First-principles data

Formula & Symmetry & System & Method & Remark & Result \\
\hline
tetragonal ordered Sc₀.₅In₀.₅N & P4/mmm & +1% [001] uniaxial strain & PBE & - & strain energy 0.790 meV atom⁻¹; longitudinal stress in uniaxial tension (+) or compression (−) 2.027 GPa \\
monoclinic Mo₂S₆W & Cm & -1.5% [010] uniaxial strain & GFN1-xTB (tight binding) & doubtful: it relaxed to a cell whose proportions differ from the given one's by over 8% & strain energy 1.984 meV atom⁻¹; longitudinal stress in uniaxial tension (+) or compression (−) -2.505 GPa \\
orthorhombic Ge₂NiPt & Pmc2₁ & +3.6% (001) biaxial strain & PBEsol & doubtful & strain energy 17.98 meV atom⁻¹ \\
monoclinic Al₃GaN₆Sc₂ & Cm & under uniaxial strain of +2% in the [001] direction, other dimensions fixed & PBEsol & - & strain energy 3.894 meV atom⁻¹; longitudinal stress in uniaxial tension (+) or compression (−) 5.457 GPa \\
orthorhombic NiRuSiSn & Pmn2₁ & +1.6% (100) biaxial strain & PET-MAD-S 1.6 (machine-learned potential) & - & strain energy 4.937 meV atom⁻¹; direction-averaged in-plane stress σ_ip (positive for tension) 2.980 GPa \\
orthorhombic AsNbPTa & Imm2 & -2.4% biaxial strain in (100), no Poisson relaxation & PET-MAD-S 1.6 (machine-learned potential) & - & strain energy 24.22 meV atom⁻¹; direction-averaged in-plane stress σ_ip (positive for tension) -10.12 GPa \\
tetragonal InTe & I4/mcm & +3% (001) biaxial strain & PBE & - & strain energy 6.170 meV atom⁻¹; direction-averaged in-plane stress σ_ip (positive for tension) 0.978 GPa \\
monoclinic Ge₂Pt₅RuSi & Pm & -1% (100) biaxial strain & PET-OMat-S (machine-learned potential) & - & strain energy 1.784 meV atom⁻¹; direction-averaged in-plane stress σ_ip (positive for tension) -1.835 GPa \\